Crystal; Symmetry; Theory; Result
BeInAlSe2S2; C2, monoclinic; r2SCAN; "average distance between Se and its 3 nearest neighbours 2.410 Å; average distance between S and its 3 nearest neighbours 2.295 Å"
AgC2SeSO6F6; P1, triclinic; r2SCAN+D3(BJ); average distance between Se and its 3 nearest neighbours 1.636 Å
HfTiSe4; C2/c, monoclinic; r2SCAN+rVV10; average distance between Se and its 3 nearest neighbours 2.612 Å
MoWSeS3; Cm, monoclinic; r2SCAN+D3(BJ); "average distance between Se and its 3 nearest neighbours 2.522 Å; average distance between S and its 3 nearest neighbours 2.404 Å"
gallium sesquiselenide (Ga2Se3); C2/m, monoclinic; r2SCAN+D3(BJ); average distance between Se and its 3 nearest neighbours 2.491 Å
HfZr2SeS5; Cm; r2SCAN+D3(BJ); "average distance between Se and its 3 nearest neighbours 2.681 Å; average distance between S and its 3 nearest neighbours 2.555 Å"
Sn2PtSeS5; Cm; r2SCAN+rVV10; "average distance between Se and its 3 nearest neighbours 2.622 Å; average distance between S and its 3 nearest neighbours 2.513 Å"
Hf2TeSe3; Cm, monoclinic; r2SCAN+D3(BJ); "average distance between Se and its 3 nearest neighbours 2.669 Å; average distance between Te and its 3 nearest neighbours 2.877 Å"
Ga4Se3STe2; Cm, monoclinic; r2SCAN; "average distance between Se and its 3 nearest neighbours 2.456 Å; average distance between S and its 3 nearest neighbours 2.337 Å"
Rb2YScSe4; P2/m, monoclinic; HSE06; average distance between Se and its 3 nearest neighbours 2.820 Å
PbZn3TeSeS2; Pm, monoclinic; HSE06; "average distance between Se and its 3 nearest neighbours 2.445 Å; average distance between S and its 3 nearest neighbours 2.484 Å"
In2Ga2STeSe2; Pm, monoclinic; r2SCAN+D3(BJ); "average distance between Se and its 3 nearest neighbours 2.560 Å; average distance between Te and its 3 nearest neighbours 2.738 Å"